| Formula | Space group | Theory | Result |
|---|---|---|---|
| BeFeF5 | Pnma | r²SCAN+U | Fe 3d orbital occupancy per atom 5.5; iron 3d band centre (filled states only, valence band top at zero) -4.58 eV; F 2p orbital occupancy per atom 5.7; fluorine 2p band centre (filled states only, valence band top at zero) -1.75 eV |
| Li$_4$O$_{18}$P$_6$Sn | P1, triclinic | r²SCAN | Sn 5s orbital occupancy per atom 1.8; tin 5s band centre (filled states only, valence band top at zero) -2.86 eV; Sn 5p orbital occupancy per atom 0.9; tin 5p band centre (filled states only, valence band top at zero) -4.27 eV; P 3p orbital occupancy per atom 1.2; phosphorus 3p band centre (filled states only, valence band top at zero) -6.52 eV |
| Al$_2$GaTi$_9$ | P4/mmm, tetragonal | r²SCAN | Ti 3d orbital occupancy per atom 3.0; centre of gravity of the occupied Ti 3d states with respect to the Fermi energy -1.28 eV; Ga 4s orbital occupancy per atom 1.2; centre of gravity of the occupied Ga 4s states with respect to the Fermi energy -7.07 eV; Ga 4p orbital occupancy per atom 2.7; centre of gravity of the occupied Ga 4p states with respect to the Fermi energy -2.64 eV |
| I$_2$RbTl | P4/mmm, tetragonal | r²SCAN+rVV10 | Rb 4p orbital occupancy per atom 6.0; rubidium 4p band centre (filled states only, valence band top at zero) -10.02 eV; Tl 6s orbital occupancy per atom 1.9; thallium 6s band centre (filled states only, valence band top at zero) -4.15 eV; Tl 6p orbital occupancy per atom 0.9; I 5p orbital occupancy per atom 5.5 |
| Ba$_2$In$_2$O$_{10}$SSi$_3$ | Pca2$_1$, orthorhombic | r²SCAN | Ba 5p orbital occupancy per atom 5.9; barium 5p band centre (filled states only, valence band top at zero) -10.57 eV; In 5s orbital occupancy per atom 0.6; indium 5s band centre (filled states only, valence band top at zero) -5.37 eV; In 5p orbital occupancy per atom 0.9; indium 5p band centre (filled states only, valence band top at zero) -4.16 eV |
| Ba6PN2F3 | C2/m | r²SCAN+rVV10 | F 2p orbital occupancy per atom 5.7; fluorine 2p band centre (filled states only, valence band top at zero) -5.47 eV |
| C4H6MnO5 | Pna21 | r²SCAN+U+rVV10 | O 2p orbital occupancy per atom 4.8; oxygen 2p band centre (filled states only, valence band top at zero) -4.61 eV |
| Ir$_3$YZr$_2$ | P4/mmm, tetragonal | r²SCAN | Y 4d orbital occupancy per atom 2.1; centre of gravity of the occupied Y 4d states with respect to the Fermi energy -2.78 eV; Zr 4d orbital occupancy per atom 2.9; centre of gravity of the occupied Zr 4d states with respect to the Fermi energy -3.62 eV; Ir 5d orbital occupancy per atom 8.0; centre of gravity of the occupied Ir 5d states with respect to the Fermi energy -3.25 eV |
| Be(IO3)2 | C2/c | r²SCAN+rVV10 | I 5p orbital occupancy per atom 2.3; iodine 5p band centre (filled states only, valence band top at zero) -5.00 eV; O 2p orbital occupancy per atom 4.9; oxygen 2p band centre (filled states only, valence band top at zero) -2.31 eV |
| Cr$_3$IrN | Pm$\bar{3}$m, cubic | r²SCAN | Cr 3d orbital occupancy per atom 4.8; centre of gravity of the occupied Cr 3d states with respect to the Fermi energy -2.40 eV; Ir 5d orbital occupancy per atom 8.0; centre of gravity of the occupied Ir 5d states with respect to the Fermi energy -2.74 eV; N 2p orbital occupancy per atom 4.2; centre of gravity of the occupied N 2p states with respect to the Fermi energy -6.33 eV |
| SrPdCu2Ga4 | R-3m | r²SCAN | Pd 4d orbital occupancy per atom 9.3; centre of gravity of the occupied Pd 4d states with respect to the Fermi energy -3.76 eV; Cu 3d orbital occupancy per atom 9.7; centre of gravity of the occupied Cu 3d states with respect to the Fermi energy -3.48 eV; Ga 4s orbital occupancy per atom 1.3; centre of gravity of the occupied Ga 4s states with respect to the Fermi energy -6.37 eV |
| Al$_4$Co$_5$Sc | P4/mmm, tetragonal | r²SCAN | Sc 3d orbital occupancy per atom 2.0; centre of gravity of the occupied Sc 3d states with respect to the Fermi energy -1.93 eV; Co 3d orbital occupancy per atom 8.0; centre of gravity of the occupied Co 3d states with respect to the Fermi energy -1.74 eV; Al 3p orbital occupancy per atom 2.4; centre of gravity of the occupied Al 3p states with respect to the Fermi energy -4.04 eV |
| AcS$_4$Tl$_5$ | C2/m, monoclinic | r²SCAN+rVV10 | S 3p orbital occupancy per atom 4.6; sulfur 3p band centre (filled states only, valence band top at zero) -2.08 eV |
| Br$_6$GaPuTl$_2$ | P2$_1$/c, monoclinic | r²SCAN+U | Pu 6d orbital occupancy per atom 1.9; Pu 5f orbital occupancy per atom 5.3; plutonium 5f band centre (filled states only, valence band top at zero) -0.83 eV; Br 4p orbital occupancy per atom 5.3; bromine 4p band centre (filled states only, valence band top at zero) -2.25 eV |
| C$_8$H$_4$F$_3$NO$_3$ | Pnma, orthorhombic | r²SCAN+rVV10 | C 2p orbital occupancy per atom 2.5; carbon 2p band centre (filled states only, valence band top at zero) -4.50 eV; H 1s orbital occupancy per atom 0.7; hydrogen 1s band centre (filled states only, valence band top at zero) -5.07 eV; O 2p orbital occupancy per atom 4.4; oxygen 2p band centre (filled states only, valence band top at zero) -2.76 eV |
| ordered KNaTe$_{0.5}$S$_{0.5}$ | P4mm, tetragonal | r²SCAN+rVV10 | S 3p orbital occupancy per atom 5.4; sulfur 3p band centre (filled states only, valence band top at zero) -0.97 eV |
| CrSe$_3$Th | Pnma, orthorhombic | r²SCAN | Cr 3d orbital occupancy per atom 4.8; chromium 3d band centre (filled states only, valence band top at zero) -2.11 eV; Th 6d orbital occupancy per atom 2.3; Th 5f orbital occupancy per atom 0.6; thorium 5f band centre (filled states only, valence band top at zero) -2.62 eV; Se 4p orbital occupancy per atom 4.6 |
| Cs$_2$F$_{10}$OSb$_2$ | P2/c, monoclinic | r²SCAN | O 2p orbital occupancy per atom 5.1; oxygen 2p band centre (filled states only, valence band top at zero) -1.11 eV; F 2p orbital occupancy per atom 5.6; fluorine 2p band centre (filled states only, valence band top at zero) -2.14 eV |
| Ac$_3$Fe$_2$O$_9$Zn | P$\bar{3}$m1, trigonal | r²SCAN+U | Ac 5f orbital occupancy per atom 0.4; centre of gravity of the occupied Ac 5f states with respect to the Fermi energy -3.47 eV; O 2p orbital occupancy per atom 4.9; centre of gravity of the occupied O 2p states with respect to the Fermi energy -3.30 eV |
| CoGaHf$_2$ | P2$_1$/m, monoclinic | r²SCAN | Ga 4p orbital occupancy per atom 2.6; centre of gravity of the occupied Ga 4p states with respect to the Fermi energy -2.62 eV |
| SnZn$_5$Zr$_6$ | Immm, orthorhombic | r²SCAN | Zr 4d orbital occupancy per atom 3.5; centre of gravity of the occupied Zr 4d states with respect to the Fermi energy -1.65 eV; Zn 3d orbital occupancy per atom 9.9; centre of gravity of the occupied Zn 3d states with respect to the Fermi energy -7.22 eV; Sn 5s orbital occupancy per atom 1.4; centre of gravity of the occupied Sn 5s states with respect to the Fermi energy -8.20 eV |
| GaCmO3 | Pnma | r²SCAN | Ga 4s orbital occupancy per atom 0.5; gallium 4s band centre (filled states only, valence band top at zero) -6.39 eV; Ga 4p orbital occupancy per atom 0.7; gallium 4p band centre (filled states only, valence band top at zero) -4.14 eV; number of electrons in occupied 6d states per curium atom 1.1; centre of the filled Cm 6d band with respect to the valence band maximum -3.10 eV |
| Mg$_3$YZn$_8$ | P3m1, trigonal | r²SCAN | Y 4d orbital occupancy per atom 3.1; centre of gravity of the occupied Y 4d states with respect to the Fermi energy -2.17 eV; Zn 3d orbital occupancy per atom 10; centre of gravity of the occupied Zn 3d states with respect to the Fermi energy -7.72 eV |
| Cs3GeCl6 | P21/c | r²SCAN+rVV10 | Cs 5p orbital occupancy per atom 6.0; cesium 5p band centre (filled states only, valence band top at zero) -7.97 eV; Ge 4s orbital occupancy per atom 1.6; germanium 4s band centre (filled states only, valence band top at zero) -7.41 eV; Ge 4p orbital occupancy per atom 1.7; Cl 3p orbital occupancy per atom 5.6 |